First-principles data

| Compound | Space group | Method | Result |
|---|---|---|---|
| Sr$_{2}$Rh$_{5}$Si$_{4}$ | Fmmm, No. 69 | r2SCAN meta-GGA | Re(ε) at 633 nm 0.09; imaginary part of the relative permittivity at 633 nm 11 |
| CIPS (CuInP2S6) | Cc | r2SCAN+rVV10 | electron effective mass m* (in-plane) 0.28 m0; density-of-states mass of conduction electrons 0.38 m0; CB effective density of states at room temperature 6e+18 cm^-3; energy distance from the lowest conduction band to the next 0.24 eV; effective hole mass 1.1 m0; in-plane m$_{h}$* 0.73 m0 |